DFT results

We ran r2SCAN-D4/SMD//B3LYP-D4 on Si-O cleavage by aqueous HF/H$_3$PO$_4$ in a Si(OSiH$_3$)(OH)F-OSiH$_3$ cluster representing SiO$_2$ (3 further explicit waters, etchant at 1 mol/L, its parts already together, associative path) (remark: this method missed its lab check; the change with temperature is unreliable) and found that its base-10 logarithm of the per-bond Eyring rate in s⁻¹ at 80 °C and a pre-associated etchant concentration of 1 mol L⁻¹ is 6.1 and its base-10 logarithm of the per-bond Eyring rate in s⁻¹ at 160 °C and a pre-associated etchant concentration of 1 mol L⁻¹ is 5.5.